formula & system & functional & remark & quadrupole coupling C_Q of ¹⁷O [MHz] \\
\hline
amorphous InGaZnO4 of low density (4.75 g/cm³) & O atom (bonded to 2 In and 1 Ga; to 2 In, 1 Ga and 1 Zn without the defect; 3.16 Å from the defect) at an O vacancy holding two H (charge +2; as one H on metal and a hydroxyl; the missing O was bonded to 1 In and 3 Zn; nearest metals Zn at 1.9 Å, In at 1.9 Å, Zn at 2.0 Å, Zn at 3.1 Å and Zn at 3.2 Å) & LAK on r²SCAN geometries & such values missed their lab check; a learned potential made the glass & 4.52 \\